Simulation summary

Compound & System & Theory & Remark & Result \\
\hline
hydroxylated monoclinic HfO2(001), with 7.6 bridging OH per nm² & reaction O-AlEt2* + H2O → O-AlEt(OH)* + C2H6 (co-reactant's ligand exchange; following O-H* + AlEt3 → O-AlEt2* + C2H6; the grafted Al is bonded to two O of the surface), simulation box cross-sectional area: 1.06 nm2 & r2SCAN+rVV10 & - & highest occupied level of the slab (after the step, with any gaseous product gone, relative to vacuum) -6.40 eV; lowest unoccupied level of the slab (after the step, with any gaseous product gone, relative to vacuum) -2.28 eV; change in the cell's outward dipole (after the step, with any gaseous product gone, from the surface before the step) 0.16 e Å \\
OH-terminated α-cristobalite SiO2(101) with 4.9 single Si-OH groups per nm² & band of the O-H stretch of weakly hydrogen-bonded OH bonded to Si (one mode per cell) at the reacting site after the step O-HfCl3* + H2Se → O-HfCl2(SeH)* + HCl (earlier: HfCl4 binds at O-H and loses Cl as HCl), computational cell 1.6 nm² in area & HSE06-D3(BJ) & not checked against measurements; the product may have lower forms & infrared intensity (per cell, field normal to the surface) 230 km/mol \\
indium zinc oxide (amorphous, 2 In per 1 Zn) & O atom (bonded to 3 In; to 3 In and 1 Zn without the defect; 1.89 Å from the defect) at an O vacancy (charge +2; the missing O was bonded to 4 In; nearest metals In at 2.4 Å, In at 2.5 Å, In at 2.5 Å, In at 2.7 Å and Zn at 3.5 Å) & DFT-r2SCAN & not checked against measurements; a learned potential made the glass; without the cell's charged background, about 0.2 eV higher per unit of positive charge; with the core hole its sign may differ & initial-state O 1s binding-energy shift (relative to its element's mean in the defect-free film) -0.09 eV; initial-state O 1s binding-energy shift (relative to the same atom without the defect) -0.28 eV \\
second transition state in the aqueous oxidation of the Si-H bond of Si-H on the dimer of a nine-atom cage cut from Si(100) and capped with H (a cluster model of silicon) by ClO⁻ & 3 further explicit waters, etchant at 1 mol/L, multistep oxidation; at this point: H-O forms, Si-H breaks and O-Cl breaks & B3LYP-D4/C-PCM & - & Si-H distance (bond to the leaving group) 1.568 Å; magnitude of the imaginary frequency 422 cm-1 \\